Calculated properties

A neutral V_P center (next to 2 Al and 2 Ga) in InGa2Al2P5 (space group I-4m2, #119) (30-atom host supercell, chemical potentials taken from the elemental phases) was studied in MACE-MPA-0 (machine-learned potential) (remark: doubtful), where its defect formation enthalpy ΔH_f equals 3.20 eV. A neutral V_As center (site 2 of 3) in Al6PAs3Sb2 (space group Pm, #6) (24-atom host supercell, chemical potentials taken from the elemental phases) was studied in PET-OMat-S+D3(BJ) (machine-learned potential), where its defect formation enthalpy ΔH_f equals 3.43 eV. Within DFT-LDA, a neutral Pd vacancy in Hf4PdCu (space group P4/mmm) (54-atom cell, from the pure elements) (remark: doubtful: it includes the strain energy of another functional's geometry) is found to have a defect formation enthalpy ΔH_f of 2.70 eV. Within optB88-vdW, a neutral Te_i center in CsLuTe2 (space group R-3m, #166) (28-atom host supercell, chemical potentials taken from the elemental phases) (remark: doubtful: it includes the strain energy of another functional's geometry) is found to have a defect formation enthalpy ΔH_f of 1.88 eV. Within PET-OMAD-S (machine-learned potential), a neutral V_Al center (14-fold site) in ZrCu4Al8 (space group Immm, #71) (26-atom host supercell, chemical potentials taken from the elemental phases) is found to have a defect formation enthalpy ΔH_f of 0.78 eV. A neutral V_Pt center in TiPtAu (space group I4mm, #107) (27-atom host supercell, chemical potentials taken from the elemental phases) was studied in vdW-DF-cx (remark: doubtful: it includes the strain energy of another functional's geometry), where its defect formation enthalpy ΔH_f equals 2.34 eV. Within r²SCAN, a neutral Ge_Al center (site 1 of 3) in Al5Ge (space group Cmmm, #65) (supercell size: 36 atoms, chemical potential limit: Al-rich) is found to have a defect formation enthalpy ΔH_f of -0.06 eV. Within GGA-PBEsol, a neutral Te_Se center in Cd3Se2Te (space group I-4m2, #119) (30-atom host supercell, chemical potentials taken from the elemental phases) is found to have a defect formation enthalpy ΔH_f of 0.39 eV. A neutral B_i center in MgAgSn (space group I4/mmm, #139) (30-atom host supercell, chemical potentials taken from the elemental phases) was studied in GGA-PBEsol, where its defect formation enthalpy ΔH_f equals 2.38 eV. Within vdW-DF2, a neutral V_Mo center in ScMo2Fe9 (space group R-3m, #166) (36-atom host supercell, chemical potentials taken from the elemental phases) (remark: doubtful: it includes the strain energy of another functional's geometry) is found to have a defect formation enthalpy ΔH_f of 1.77 eV. A neutral V_Mo center (next to 2 Al, 4 Mo and 2 Ti) in TiMo6Al (space group C2/m, #12) (24-atom host supercell, chemical potentials taken from the elemental phases) was studied in MS1 (remark: doubtful: it includes the strain energy of another functional's geometry), where its defect formation enthalpy ΔH_f equals 2.93 eV. A neutral Ga-on-Al antisite in Ru3GaAl2 (space group Cmmm) (24-atom cell, from the pure elements) was studied in HSE (remark: doubtful: it includes the strain energy of another functional's geometry), where its defect formation enthalpy ΔH_f equals 0.74 eV. Within MACE-MPA-0 (machine-learned potential), a neutral Sb vacancy (site 2 of 3) in Ga2Al6As5Sb3 (space group Cm) (48-atom cell, from the pure elements) is found to have a defect formation enthalpy ΔH_f of 2.04 eV. Within GGA-PBEsol, a neutral Ge_V center (site 1 of 5) in V12RuGe3 (space group Pmmm, #47) (32-atom host supercell, chemical potentials taken from the elemental phases) is found to have a defect formation enthalpy ΔH_f of 0.23 eV. A neutral Ge-on-Pd antisite in PdNiGe (space group P4/nmm) (24-atom cell, from the pure elements) was studied in r²SCAN+rVV10, where its defect formation enthalpy ΔH_f equals 2.66 eV. Within HSE06+D3(BJ), a neutral Na vacancy in NaH3O2 (space group Pbca) (48-atom cell, from the pure elements) (remark: doubtful: it includes the strain energy of another functional's geometry) is found to have a defect formation enthalpy ΔH_f of 5.56 eV. A neutral V_Sc center (site 3 of 3) in YSc3Cu4 (space group P4/mmm, #123) (32-atom host supercell, chemical potentials taken from the elemental phases) was studied in HSE (remark: doubtful: it includes the strain energy of another functional's geometry), where its defect formation enthalpy ΔH_f equals 2.93 eV. A neutral V_Th center in BaThP2O8 (space group C2/c, #15) (48-atom host supercell, chemical potentials taken from the elemental phases) was studied in HSE (remark: doubtful: it includes the strain energy of another functional's geometry), where its defect formation enthalpy ΔH_f equals 20.53 eV. A neutral V_Si center (site 4 of 4) in TiNi3Si4 (space group Pmc21, #26) (32-atom host supercell, chemical potentials taken from the elemental phases) was studied in HSE (remark: doubtful: it includes the strain energy of another functional's geometry), where its defect formation enthalpy ΔH_f equals 1.90 eV. Within HSE, a neutral V_O center in La2Y4Sn3O2 (space group I4/mmm, #139) (33-atom host supercell, chemical potentials taken from the elemental phases) (remark: doubtful: it includes the strain energy of another functional's geometry) is found to have a defect formation enthalpy ΔH_f of 6.49 eV. Within r²SCAN+rVV10, a neutral Pd_Ga center in Pd6CuGa (space group P4/mmm, #123) (32-atom host supercell, chemical potentials taken from the elemental phases) is found to have a defect formation enthalpy ΔH_f of 1.48 eV. Within r²SCAN, a neutral Ir_Ca center in Sr2Ca6IrPd (space group Fm-3m, #225) (40-atom host supercell, chemical potentials taken from the elemental phases) is found to have a defect formation enthalpy ΔH_f of 0.41 eV. Within rev-vdW-DF2, a neutral Te vacancy (6-fold site) in TeAs2 (space group P-3m1) (63-atom cell, Te-rich) (remark: doubtful: it includes the strain energy of another functional's geometry) is found to have a defect formation enthalpy ΔH_f of 1.77 eV. A neutral V_P center (site 2 of 4) in GaAl4P4Sb (space group Cm, #8) (30-atom host supercell, chemical potentials taken from the elemental phases) was studied in r²SCAN, where its defect formation enthalpy ΔH_f equals 4.00 eV. A neutral Zn-on-La antisite in La2MnZnN (space group P4/mmm) (30-atom cell, from the pure elements) was studied in r²SCAN+rVV10 (remark: doubtful: it includes the strain energy of another functional's geometry), where its defect formation enthalpy ΔH_f equals 2.76 eV. A neutral In vacancy (next to 3 N) in In4N2PAs (space group P3m1) (32-atom cell, from the pure elements) was studied in r²SCAN, where its defect formation enthalpy ΔH_f equals 4.45 eV. A neutral La_Ru center in LaRuRhAs2 (space group I-4m2, #119) (25-atom host supercell, chemical potentials taken from the elemental phases) was studied in HSE (remark: doubtful: it includes the strain energy of another functional's geometry), where its defect formation enthalpy ΔH_f equals 1.15 eV. A neutral H_i center in Al4N3P (space group Cmc21, #36) (48-atom host supercell, chemical potentials taken from the elemental phases) was studied in optB86b-vdW (remark: doubtful: it includes the strain energy of another functional's geometry), where its defect formation enthalpy ΔH_f equals 1.53 eV. Within r²SCAN+rVV10, a neutral V_P center (3-fold site) in Sc2Ni12P7 (space group P-6, #174) (42-atom host supercell, chemical potentials taken from the elemental phases) is found to have a defect formation enthalpy ΔH_f of 1.96 eV. A neutral V_Cd center (next to 4 Se) in Cd4SSe3 (space group Amm2, #38) (32-atom host supercell, chemical potentials taken from the elemental phases) was studied in r²SCAN, where its defect formation enthalpy ΔH_f equals 3.82 eV. Within GGA-PBEsol, a neutral Fe-on-Cu antisite in FePt9Cu2 (space group P4/mmm) (48-atom cell, from the pure elements) (remark: not the ground state) is found to have a defect formation enthalpy ΔH_f of -0.51 eV. Within r²SCAN, a neutral V_Rh center in Mg2NbRh4In (space group P4/mmm, #123) (32-atom host supercell, chemical potentials taken from the elemental phases) is found to have a defect formation enthalpy ΔH_f of 2.06 eV.